Calculated properties

formula; symmetry; method; E_f [eV per atom]
Ni5Au4; I4/mmm, No. 139; PBEsol; 0.08
Zr2Ni2Ag; P4/mbm; PET-OMat-S (machine-learned potential); -0.39